DyNiZn [P-62m] / r²SCAN / relative width of the superconducting gap distribution on the Fermi surface in r2SCAN, with any spin-orbit coupling correction: 21 % / clean-limit λ_L (r2SCAN, SOC-corrected where applicable): 64 nm / clean-limit coherence length (r2SCAN, with any SOC correction): 136 nm / r2SCAN λ⟨ω²⟩ with spin-orbit correction where applied: 112 meV² / logarithmic average phonon frequency ω_log: 11.5 meV
B1 indium phosphide / r²SCAN / relative width of the superconducting gap distribution on the Fermi surface in r2SCAN, with any spin-orbit coupling correction: 65 % / clean-limit λ_L (r2SCAN, SOC-corrected where applicable): 46 nm / clean-limit coherence length (r2SCAN, with any SOC correction): 37 nm / r2SCAN λ⟨ω²⟩ with spin-orbit correction where applied: 314 meV² / logarithmic average phonon frequency ω_log: 14.0 meV
Sc2RhAl [P4/mmm] / r²SCAN / relative width of the superconducting gap distribution on the Fermi surface in r2SCAN, with any spin-orbit coupling correction: 199 % / clean-limit λ_L (r2SCAN, SOC-corrected where applicable): 55 nm / clean-limit coherence length (r2SCAN, with any SOC correction): 263 nm / r2SCAN λ⟨ω²⟩ with spin-orbit correction where applied: 164 meV² / r2SCAN logarithmically averaged phonon energy ħω_log, with the spin-orbit coupling correction if any: 10.6 meV
La3ZrO [Pm-3m] / r²SCAN / relative width of the superconducting gap distribution on the Fermi surface in r2SCAN, with any spin-orbit coupling correction: 56 % / London penetration depth λ_L in the clean limit: 67 nm / clean-limit coherence length (r2SCAN, with any SOC correction): 108 nm / r2SCAN λ⟨ω²⟩ with spin-orbit correction where applied: 97 meV² / r2SCAN logarithmically averaged phonon energy ħω_log, with the spin-orbit coupling correction if any: 9.9 meV
V2GeC MAX phase / r²SCAN / relative width of the superconducting gap distribution on the Fermi surface in r2SCAN, with any spin-orbit coupling correction: 81 % / clean-limit λ_L (r2SCAN, SOC-corrected where applicable): 58 nm / clean-limit coherence length (r2SCAN, with any SOC correction): 163 nm / r2SCAN λ⟨ω²⟩ with spin-orbit correction where applied: 941 meV² / logarithmic average phonon frequency ω_log: 32.0 meV
Sc4AsS3 [I4/mmm] / r²SCAN / relative width of the superconducting gap distribution on the Fermi surface in r2SCAN, with any spin-orbit coupling correction: 77 % / clean-limit λ_L (r2SCAN, SOC-corrected where applicable): 45 nm / clean-limit coherence length (r2SCAN, with any SOC correction): 372 nm / λ_ep⟨(ħω)²⟩: 256 meV² / r2SCAN logarithmically averaged phonon energy ħω_log, with the spin-orbit coupling correction if any: 19.9 meV
LiRu2Si [Fm-3m] / r²SCAN / relative width of the superconducting gap distribution on the Fermi surface in r2SCAN, with any spin-orbit coupling correction: 46 % / clean-limit λ_L (r2SCAN, SOC-corrected where applicable): 30 nm / clean-limit coherence length (r2SCAN, with any SOC correction): 80 nm / r2SCAN λ⟨ω²⟩ with spin-orbit correction where applied: 299 meV² / logarithmic average phonon frequency ω_log: 15.5 meV
BaAg4Ge2 [Cmmm] / r²SCAN / relative width of the superconducting gap distribution on the Fermi surface in r2SCAN, with any spin-orbit coupling correction: 35 % / clean-limit λ_L (r2SCAN, SOC-corrected where applicable): 48 nm / clean-limit coherence length (r2SCAN, with any SOC correction): 519 nm / r2SCAN λ⟨ω²⟩ with spin-orbit correction where applied: 84 meV² / r2SCAN logarithmically averaged phonon energy ħω_log, with the spin-orbit coupling correction if any: 9.1 meV / depairing critical current density in the clean limit: 8.4 MA/cm²
Mo3B2 [P4/mbm] / r²SCAN / relative width of the superconducting gap distribution on the Fermi surface in r2SCAN, with any spin-orbit coupling correction: 24 % / clean-limit λ_L (r2SCAN, SOC-corrected where applicable): 44 nm / clean-limit coherence length (r2SCAN, with any SOC correction): 71 nm / r2SCAN λ⟨ω²⟩ with spin-orbit correction where applied: 727 meV² / logarithmic average phonon frequency ω_log: 26.5 meV
Pr12Ni6Zn [Im-3] / r²SCAN / relative width of the superconducting gap distribution on the Fermi surface in r2SCAN, with any spin-orbit coupling correction: 28 % / clean-limit λ_L (r2SCAN, SOC-corrected where applicable): 114 nm / clean-limit coherence length (r2SCAN, with any SOC correction): 123 nm / r2SCAN λ⟨ω²⟩ with spin-orbit correction where applied: 59 meV² / logarithmic average phonon frequency ω_log: 7.5 meV
ScZr3O [Pm-3m] / r²SCAN / relative width of the superconducting gap distribution on the Fermi surface in r2SCAN, with any spin-orbit coupling correction: 61 % / London penetration depth λ_L in the clean limit: 63.5 nm / clean-limit coherence length (r2SCAN, with any SOC correction): 37 nm / r2SCAN λ⟨ω²⟩ with spin-orbit correction where applied: 350 meV² / r2SCAN logarithmically averaged phonon energy ħω_log, with the spin-orbit coupling correction if any: 17.0 meV
Y3Pd20P6 [Fm-3m] / r²SCAN / relative width of the superconducting gap distribution on the Fermi surface in r2SCAN, with any spin-orbit coupling correction: 23 % / clean-limit λ_L (r2SCAN, SOC-corrected where applicable): 85 nm / clean-limit coherence length (r2SCAN, with any SOC correction): 303 nm / r2SCAN λ⟨ω²⟩ with spin-orbit correction where applied: 167 meV² / r2SCAN logarithmically averaged phonon energy ħω_log, with the spin-orbit coupling correction if any: 11.3 meV / depairing critical current density in the clean limit: 4.6 MA/cm²
Nb2BN [Cmcm] / r²SCAN / relative width of the superconducting gap distribution on the Fermi surface in r2SCAN, with any spin-orbit coupling correction: 233 % / clean-limit λ_L (r2SCAN, SOC-corrected where applicable): 52 nm / superconducting coherence length in the clean limit: 149 nm / r2SCAN λ⟨ω²⟩ with spin-orbit correction where applied: 726 meV² / r2SCAN logarithmically averaged phonon energy ħω_log, with the spin-orbit coupling correction if any: 24.7 meV
Ti3VC4 [Cmmm] / r²SCAN / relative width of the superconducting gap distribution on the Fermi surface in r2SCAN, with any spin-orbit coupling correction: 88 % / clean-limit λ_L (r2SCAN, SOC-corrected where applicable): 52 nm / clean-limit coherence length (r2SCAN, with any SOC correction): 178 nm / r2SCAN λ⟨ω²⟩ with spin-orbit correction where applied: 1190 meV² / r2SCAN logarithmically averaged phonon energy ħω_log, with the spin-orbit coupling correction if any: 37.2 meV / B_c(0 K): 28 mT
GaGeO2 [R3m] / r²SCAN / relative width of the superconducting gap distribution on the Fermi surface in r2SCAN, with any spin-orbit coupling correction: 74 % / clean-limit λ_L (r2SCAN, SOC-corrected where applicable): 44 nm / clean-limit coherence length (r2SCAN, with any SOC correction): 189 nm / r2SCAN λ⟨ω²⟩ with spin-orbit correction where applied: 259 meV² / r2SCAN logarithmically averaged phonon energy ħω_log, with the spin-orbit coupling correction if any: 12.2 meV
Pr12MgNi6 [Im-3] / r²SCAN / relative width of the superconducting gap distribution on the Fermi surface in r2SCAN, with any spin-orbit coupling correction: 26 % / clean-limit λ_L (r2SCAN, SOC-corrected where applicable): 116 nm / clean-limit coherence length (r2SCAN, with any SOC correction): 137 nm / r2SCAN λ⟨ω²⟩ with spin-orbit correction where applied: 63 meV² / logarithmic average phonon frequency ω_log: 8.2 meV
ZrNb2C3 [Immm] / r²SCAN / relative width of the superconducting gap distribution on the Fermi surface in r2SCAN, with any spin-orbit coupling correction: 31 % / clean-limit λ_L (r2SCAN, SOC-corrected where applicable): 43 nm / clean-limit coherence length (r2SCAN, with any SOC correction): 62 nm / r2SCAN λ⟨ω²⟩ with spin-orbit correction where applied: 1253 meV² / r2SCAN logarithmically averaged phonon energy ħω_log, with the spin-orbit coupling correction if any: 28.1 meV / depairing critical current density in the clean limit: 89.3 MA/cm²
NbSi [Cmcm] / r²SCAN / relative width of the superconducting gap distribution on the Fermi surface in r2SCAN, with any spin-orbit coupling correction: 99 % / clean-limit λ_L (r2SCAN, SOC-corrected where applicable): 49 nm / clean-limit coherence length (r2SCAN, with any SOC correction): 73 nm / r2SCAN λ⟨ω²⟩ with spin-orbit correction where applied: 366 meV² / r2SCAN logarithmically averaged phonon energy ħω_log, with the spin-orbit coupling correction if any: 12.9 meV
Ti4ON3 [Pm-3m] / r²SCAN / relative width of the superconducting gap distribution on the Fermi surface in r2SCAN, with any spin-orbit coupling correction: 46 % / clean-limit λ_L (r2SCAN, SOC-corrected where applicable): 38 nm / clean-limit coherence length (r2SCAN, with any SOC correction): 16 nm / r2SCAN λ⟨ω²⟩ with spin-orbit correction where applied: 1257 meV² / logarithmic average phonon frequency ω_log: 24.9 meV
GaAl3 [Pm-3m] / r²SCAN / relative width of the superconducting gap distribution on the Fermi surface in r2SCAN, with any spin-orbit coupling correction: 35 % / clean-limit λ_L (r2SCAN, SOC-corrected where applicable): 20 nm / clean-limit coherence length (r2SCAN, with any SOC correction): 747 nm / r2SCAN λ⟨ω²⟩ with spin-orbit correction where applied: 314 meV² / logarithmic average phonon frequency ω_log: 19.1 meV
Zr2NiGe2 [C2/m] / r²SCAN / relative width of the superconducting gap distribution on the Fermi surface in r2SCAN, with any spin-orbit coupling correction: 46 % / clean-limit λ_L (r2SCAN, SOC-corrected where applicable): 90 nm / clean-limit coherence length (r2SCAN, with any SOC correction): 241 nm / r2SCAN λ⟨ω²⟩ with spin-orbit correction where applied: 183 meV² / r2SCAN logarithmically averaged phonon energy ħω_log, with the spin-orbit coupling correction if any: 17.3 meV / B_c(0 K): 12 mT
pyrite-type RhSe2 [Pa-3] / r²SCAN / relative width of the superconducting gap distribution on the Fermi surface in r2SCAN, with any spin-orbit coupling correction: 77 % / clean-limit λ_L (r2SCAN, SOC-corrected where applicable): 67 nm / clean-limit coherence length (r2SCAN, with any SOC correction): 27 nm / r2SCAN λ⟨ω²⟩ with spin-orbit correction where applied: 264 meV² / logarithmic average phonon frequency ω_log: 14.1 meV
TcSi [P213] / r²SCAN / relative width of the superconducting gap distribution on the Fermi surface in r2SCAN, with any spin-orbit coupling correction: 26 % / clean-limit λ_L (r2SCAN, SOC-corrected where applicable): 77 nm / clean-limit coherence length (r2SCAN, with any SOC correction): 86 nm / r2SCAN λ⟨ω²⟩ with spin-orbit correction where applied: 365 meV² / r2SCAN logarithmically averaged phonon energy ħω_log, with the spin-orbit coupling correction if any: 21.4 meV
Ti6CO2 [P-31m] / r²SCAN / relative width of the superconducting gap distribution on the Fermi surface in r2SCAN, with any spin-orbit coupling correction: 19 % / clean-limit λ_L (r2SCAN, SOC-corrected where applicable): 95 nm / clean-limit coherence length (r2SCAN, with any SOC correction): 10 nm / r2SCAN λ⟨ω²⟩ with spin-orbit correction where applied: 871 meV² / logarithmic average phonon frequency ω_log: 23.3 meV